Pmc21 ScAlN2(010) [wurtzite (10-10)] on P-4m2 InGaP2(100) [zincblende (110)], fit 2 | r²SCAN+rVV10 | work of separation (WoS) 1.23 J m-2 | closest atomic contact across the interface 1.79 Å | interface dipole -2.94 eV
film of Fe2P-type Pd2Si(0001) on hexagonal LaCu2(0001) | r²SCAN+rVV10 | work of separation (WoS) 2.92 J m-2 | closest atomic contact across the interface 2.24 Å | contact potential Vc 0.348 eV
film of pyrite-type PdAs2(100) on face-centered cubic Au(100), fit 4 | r²SCAN+rVV10 | work of separation (WoS) 1.77 J m-2 | closest atomic contact across the interface 2.44 Å | contact potential Vc -0.338 eV
film of orthorhombic SnWO4(010) on monoclinic HfZrO4(102) [ferroelectric hafnia (210)], fit 2 | r²SCAN+rVV10 | work of separation (WoS) 0.860 J m-2 | closest atomic contact across the interface 2.09 Å | interface dipole -0.277 eV